Simulation summary

Within transition-state theory on r2SCAN+rVV10, the reaction As-As + HF → As-F + H-As of one molecule with one As-As bond in As2Se3 (amorphous) (one 2.55 Å target bond screened for a low TS, attacked As coordinated by 2 Se and 1 As, leaving As coordinated by 2 Se and 1 As at 101° and 103° to the bond) (remark: not checked against measurements; a learned potential made the glass; other bonds change too; the highest of 3 saddles; no tunnelling or back reaction) is found to have a log10 prefactor (s⁻¹, incl. ZPE term, 900 °C) of 12.0.
Within transition-state theory on r2SCAN+rVV10, the reaction Si-O + H2 → Si-H + H-O of one molecule with one Si-O bond in ZrSiO4 (amorphous) (one scissile bond (1.61 Å, chosen for a low TS), attacked Si center bound to 4 O, leaving-group O to 1 Si and 1 Zr at 126° to the scissile bond) (remark: not checked against measurements; a learned potential made the glass; other bonds change too; rough, as the saddle's unstable mode wasn't resolved; the attacked bond doesn't fully break; no tunnelling or back reaction) is found to have a log10 prefactor (s⁻¹, incl. ZPE term, 25 °C) of 9.8, a log10 prefactor (s⁻¹, incl. ZPE term, 400 °C) of 10.4 and a log10 prefactor (s⁻¹, incl. ZPE term, 900 °C) of 10.5.
The reaction Si-C + HBr → Si-Br + H-C of one molecule with one Si-C bond in CH2-bridged OSG (SiCOH) with CH2 at 25% of the bridging sites (modeled as Si32C16O48H32) (attack at the Si of one SiO2C2 unit, 1.87 Å bond picked for low saddle-point energy, leaving C attached to 2 H and 2 Si at 108°, 108° and 120° to this bond) was studied in transition-state theory on r2SCAN+rVV10 (remark: not checked against measurements; the glass is a bond-switching model; rough, as the saddle's unstable mode wasn't resolved; no tunnelling or back reaction), where its log10 prefactor (s⁻¹, incl. ZPE term, 25 °C) equals 11.6, its log10 of the reaction rate constant k in s⁻¹ at 400 °C, starting from the molecular precursor state beside the bond equals 3.9, its log₁₀ of the pseudo-first-order rate constant per bond in s⁻¹, in equilibrium with gas at 1 bar and 400 °C equals -2.7, its log10 prefactor (s⁻¹, incl. ZPE term, 400 °C) equals 12.4, its log10 of the reaction rate constant k in s⁻¹ at 900 °C, starting from the molecular precursor state beside the bond equals 7.8 and its log₁₀ of the pseudo-first-order rate constant per bond in s⁻¹, in equilibrium with gas at 1 bar and 900 °C equals 0.9.
Within transition-state theory on r2SCAN+rVV10, the reaction P=O + H2 → P(H)-OH of one molecule with one P=O bond in borophosphosilicate glass with three B and two P to 14 Si (modelled as Si28B6P4O75) (at one 1.46 Å bond picked for a low transition state, with the attacked P bonded to O at 1.46, O at 1.56, O at 1.57 and O at 1.58 Å, and the double bond's O to 1 P) (remark: not checked against measurements; the glass is a bond-switching model; other bonds change too; the highest of 2 saddles; no tunnelling or back reaction) is found to have a log10 prefactor (s⁻¹, incl. ZPE term, 900 °C) of 11.7.
Within transition-state theory on r2SCAN+rVV10, the reaction Si-N + CH3OH → Si-OCH3 + H-N of one molecule with one Si-N bond in amorphous SiBCN containing 8 atomic percent hydrogen (modeled as Si28B24N54C8H10) (at a typical 1.79 Å bond making Si–N–Si angles of 114° and 132°, target Si bonded to 4 N, leaving N to 3 Si) (remark: not checked against measurements; the glass is a bond-switching model; other bonds change too; the attacked bond doesn't fully break; no tunnelling or back reaction) is found to have a log10 prefactor (s⁻¹, incl. ZPE term, 25 °C) of 13.2, a log10 prefactor (s⁻¹, incl. ZPE term, 400 °C) of 12.4 and a log10 prefactor (s⁻¹, incl. ZPE term, 900 °C) of 12.1.
Within transition-state theory on r2SCAN+rVV10, the reaction Si-O + HBr → Si-Br + H-O of one molecule with one Si-O bond in a-SiO_x with x = 1.75 (simulation cell: Si40O70) (at one Si–O bond (1.65 Å) chosen for its low-lying transition state, where the attacked Si has 3 O and 1 Si neighbors and the leaving O has 2 Si neighbors and a bond angle of 135°) (remark: not checked against measurements; the glass is a bond-switching model; rough, as the saddle's unstable mode wasn't resolved; no tunnelling or back reaction) is found to have a log10 prefactor (s⁻¹, incl. ZPE term, 25 °C) of 10.9, a log10 of the reaction rate constant k in s⁻¹ at 400 °C, starting from the molecular precursor state beside the bond of 8.0, a log₁₀ of the pseudo-first-order rate constant per bond in s⁻¹, in equilibrium with gas at 1 bar and 400 °C of 1.7, a log10 prefactor (s⁻¹, incl. ZPE term, 400 °C) of 11.6, a log10 of the reaction rate constant k in s⁻¹ at 900 °C, starting from the molecular precursor state beside the bond of 9.8 and a log₁₀ of the pseudo-first-order rate constant per bond in s⁻¹, in equilibrium with gas at 1 bar and 900 °C of 3.2.
The reaction Ge-S + NH3 → Ge-NH2 + H-S of one molecule with one Ge-S bond in GeS2 (amorphous) (scission of a representative 2.21 Å bond, with 4 S around the attacked germanium and 2 Ge subtending 99° at the leaving sulfur) was studied in transition-state theory on r2SCAN+rVV10 (remark: not checked against measurements; a learned potential made the glass; no tunnelling or back reaction), where its log10 prefactor (s⁻¹, incl. ZPE term, 900 °C) equals 13.4.
Within transition-state theory on r2SCAN+rVV10, the reaction Si-OH + H2S → Si-SH + H2O of one molecule with one Si-OH bond in amorphous SiO2 (OH/Si = 1/6, modeled as Si36O75H6) (for a representative 1.61 Å bond between the Si under attack (bound to 4 O) and the leaving-group O (bound to 1 H and 1 Si, bond angle 120°)) (remark: not checked against measurements; the glass is a bond-switching model; no tunnelling or back reaction) is found to have a log10 prefactor (s⁻¹, incl. ZPE term, 900 °C) of 12.7.
Within transition-state theory on r2SCAN+rVV10, the reaction P=O + HCl → P(Cl)-OH of one molecule with one P=O bond in Si32P4O74 model of phosphosilicate glass with one phosphorus atom per eight silicon atoms (attack on P at one representative 1.45 Å double bond whose O is attached to 1 P, with P–O distances of 1.45, 1.55, 1.55 and 1.59 Å around the attacked atom) (remark: not checked against measurements; the glass is a bond-switching model; rough, as the saddle's unstable mode wasn't resolved; no tunnelling or back reaction) is found to have a log10 prefactor (s⁻¹, incl. ZPE term, 25 °C) of 11.3, a log10 of the reaction rate constant k in s⁻¹ at 400 °C, starting from the molecular precursor state beside the bond of 0.8, a log₁₀ of the pseudo-first-order rate constant per bond in s⁻¹, in equilibrium with gas at 1 bar and 400 °C of -4.5, a log10 prefactor (s⁻¹, incl. ZPE term, 400 °C) of 12.0, a log10 of the reaction rate constant k in s⁻¹ at 900 °C, starting from the molecular precursor state beside the bond of 5.8 and a log₁₀ of the pseudo-first-order rate constant per bond in s⁻¹, in equilibrium with gas at 1 bar and 900 °C of -0.3.
The reaction Si-O + HCl → Si-Cl + H-O of one molecule with one Si-O bond in a-SiO_x with x = 1.5 (simulation cell: Si44O66) (scission of a representative 1.63 Å bond, with 4 O around the attacked silicon and 2 Si subtending 156° at the leaving oxygen) was studied in transition-state theory on r2SCAN+rVV10 (remark: not checked against measurements; the glass is a bond-switching model; no tunnelling or back reaction), where its log10 prefactor (s⁻¹, incl. ZPE term, 900 °C) equals 11.9.
Within transition-state theory on r2SCAN+rVV10, the reaction Si-Si + H2 → Si-H + H-Si of one molecule with one Si-Si bond in silicon-rich hydrogenated amorphous silicon nitride (SiN:H) with 13% H (modelled as Si52N56H16) (at one 2.37 Å bond picked as typical, with the attacked Si bonded to 2 N and 2 Si, and the leaving Si to 1 H, 2 N and 1 Si at angles of 100°, 114° and 119° to the bond) (remark: not checked against measurements; the glass is a bond-switching model; other bonds change too; the highest of 2 saddles; a higher saddle may lie on the way; no tunnelling or back reaction) is found to have a log10 prefactor (s⁻¹, incl. ZPE term, 900 °C) of 10.9.
Within transition-state theory on r2SCAN+rVV10, the reaction Si-C + HCl → Si-Cl + H-C of one molecule with one Si-C bond in amorphous hydrogenated silicon carbide (a-SiC:H) containing 42 at.% hydrogen (Si40C44H60 model) (at a representative 1.88 Å Si–C bond, with the attacked Si coordinated by 4 C, and the leaving C by 2 H and 2 Si at 107°, 108° and 111° to that bond) (remark: not checked against measurements; the glass is a bond-switching model; no tunnelling or back reaction) is found to have a log10 prefactor (s⁻¹, incl. ZPE term, 900 °C) of 11.9.